Nb1 Pb1 Rh1 in F-43m / PBEsol (remark: without LO-TO splitting) / highest Γ-point phonon frequency: 210 cm-1